Within r2SCAN, In substituting for Pt (next to 6 Se) in a sheet of Pt2SSe3 (on 1 of 12 sublattice sites) (remark: doubtful: the moment doesn't fit the electron count, so bands are partly filled on this k-mesh) is found to have a M_tot per cell of 0.897 μ_B and a max. atomic spin moment m_s of 0.105 μ_B.

Within r2SCAN, Ga4Pt2Y3 (C2/m, no. 12) is found to have an electronic DOS in a window of about ±0.2 eV centered on the Fermi energy of 0.313 states/eV per atom.

Within rVV10, Nb2CSTe (P3m1) is found to have an average volume per atom of 18 Å^3/atom.

Within HSEsol, the (010) surface plane of CuIn3 (P21/m, no. 11) (slab thickness = 7.9 Å) (remark: doubtful) is found to have an electronic DOS in a window of about ±0.2 eV centered on the Fermi energy of 0.390 states/eV per atom.

Within r2SCAN, the (001) surface of Sc8Ta (I4/mmm) (6.7 Å film) is found to have a work function of 3.2 eV.

Within N12, the (010) surface plane of IrLa2Pd (P21/m, no. 11) (slab thickness = 4.4 Å) is found to have an electronic DOS in a window of about ±0.2 eV centered on the Fermi energy of 0.726 states/eV per atom.

Within AM05, Pd3Pt3SiY2 (P1, no. 1) (remark: doubtful: it includes the strain energy of another functional's geometry) is found to have a formation energy referenced to the R-3m phases of Y2Pt6Si and Y2Pd6Si of -15.75 meV/atom.

Within PBEsol, Al substituting for Si in dihafnium silicide (I4/mcm, no. 140) (on 1 of 8 sublattice sites) is found to have an electronic DOS in a window of about ±0.4 eV centered on the Fermi energy of 0.549 states/eV per atom.

Na substituting for Ni in In3Ni2 (P-3m1, no. 164) (on 1 of 12 sublattice sites) was studied in HSE03, where its electronic DOS in a window of about ±0.4 eV centered on the Fermi energy equals 0.281 states/eV per atom.

Within LDA, a neutral In-on-Ni antisite (next to 8 Ni and 4 V) in InNi6V (P4/mmm, no. 123) (relative to the pure elements, supercell of 32 atoms) (remark: doubtful: it includes the strain energy of another functional's geometry) is found to have a formation energy of 1.2 eV.

W substituting for Nb (site 4 of 4) in ZrTaNb4N6 (P3m1) (1 in 16) was studied in r²SCAN-L, where its electronic DOS in a window of about ±0.4 eV centered on the Fermi energy equals 0.247 states/eV per atom.

A neutral Mn vacancy (site 2 of 2) in Mn3Ge (I4/mmm) (32-atom cell, Mn-rich) was studied in PET-OMat-S (machine-learned potential), where its formation energy equals 1.4 eV.

Within PET-OMat-S (machine-learned potential), a neutral vacant Ge site (site 6 of 6) in Ge6STe5 (P1, no. 1) (relative to the pure elements, supercell of 24 atoms) is found to have a formation energy of 0.3 eV.

Within PBEsol, a neutral S-on-Ag antisite in AgCuPS4 (I-4) (35-atom cell, from the pure elements) is found to have a formation energy of 1.3 eV.

A neutral Ta vacancy (site 2 of 2) in Ta2NbWS8 (Pmm2) (24-atom cell) was studied in HISS, where its electronic DOS in a window of about ±0.4 eV centered on the Fermi energy equals 0.367 states/eV per atom.

Within r2SCAN, the (100) surface of Cd4ZnS5 (Imm2) (8.1 Å film) is found to have a conduction band minimum below the vacuum level of 4.1 eV.

Within PBEsol, Al2Cu4NiTi (Pmmm, no. 47) is found to have an electronic DOS in a window of about ±0.4 eV centered on the Fermi energy of 0.579 states/eV per atom.

Within PBEsol, InLaSe2TeZn (Pm, no. 6) is found to have a formation energy from the elements of -0.9 eV per atom.

Within PET-OMat-S (machine-learned potential), FeNiZn2 (P4/mmm, no. 123) is found to have an incompressibility of 133 GPa.

Within N12, a slab cut parallel to the (100) plane of RhSi2Y2 (approximately 13 Å thick, indexed in the unit cell of the ordered structure) is found to have a work function of 3.1 eV.

A (100) film of BaCoNiP2 (about 8 Å thick) was studied in HSE06 (remark: doubtful), where its electronic DOS in a window of about ±0.2 eV centered on the Fermi energy equals 0.278 states/eV per atom.

CuGaNSr (P4/nmm, no. 129) was studied in r2SCAN, where its electronic DOS in a window of about ±0.4 eV centered on the Fermi energy equals 0.279 states/eV per atom.

Within TPSS, the (010) surface plane of BeHgTe3Zn (Imm2, no. 44) (slab thickness = 8.5 Å) is found to have a theoretical band gap E_g of 1.4 eV.

Within HSEsol, the (001) surface plane of AlF5V (Immm, no. 71) (slab thickness = 7.6 Å) is found to have a max. atomic spin moment m_s of 2.371 μ_B.

BaO6Ru2 (P-31m, no. 162) was studied in TPSS (remark: doubtful: it includes the strain energy of another functional's geometry), where its formation energy from the elements equals -1.4 eV per atom.

Within r²SCAN+SOC, Ga substituting for Cu (site 1 of 2) in kesterite-type CZTS (on 1 of 10 sublattice sites) is found to have a substitution energy E_sub of 1.2 eV.

Within HSE06, a neutral vacant Ba site (next to 3 N) in Ba6N2P (P-1, no. 2) (relative to the pure elements, supercell of 36 atoms) (remark: doubtful: it includes the strain energy of another functional's geometry) is found to have a formation energy of 0.7 eV.

A neutral vacant Ru site in CoGaRuV (P4mm, no. 99) (supercell of 32 atoms) was studied in r2SCAN, where its electronic DOS in a window of about ±0.4 eV centered on the Fermi energy equals 0.545 states/eV per atom, its spin polarization P close to the Fermi level equals 57.85 %, its M_tot per cell equals 9.177 μ_B and its max. atomic spin moment m_s equals 1.156 μ_B.

Within MACE-MPA-0 (machine-learned potential), Cu substituting for Cr in NbCrN (P4/nmm) (1 in 8) is found to have a substitution energy E_sub of 1.1 eV.

Within HSE06, ScMo2Al2In2 (Imm2) is found to have an electronic DOS in a window of about ±0.4 eV centered on the Fermi energy of 0.394 states/eV per atom, a Hill-averaged shear modulus G_H of 74.19 GPa, a Young's modulus (Voigt–Reuss–Hill average) of 188.1 GPa, a Γ-point frequency of the computational cell's topmost phonon branch of 340.9 cm^-1, a formation energy referenced to the I4/mmm phases of ScMo2Al4 and ScMo2In4 of 42.93 meV/atom and a Poisson's ratio (Voigt–Reuss–Hill average) of 0.268.

Na substituting for Pt (next to 12 Pt) in CuPt7 (Fm-3m, no. 225) (on 1 of 28 sublattice sites) was studied in r2SCAN, where its lattice parameter along the a axis equals 7.814 angstrom, its doped-site bond distance d_avg, averaged over the 12 nearest neighbours equals 2.754 angstrom and its change in average atomic volume equals 0.064 %.

The (010) surface plane of Cu2SiTe3 (Fdd2, no. 43) (slab thickness = 18.7 Å) was studied in PBEsol, where its surface energy per unit area equals 0.4 J m⁻².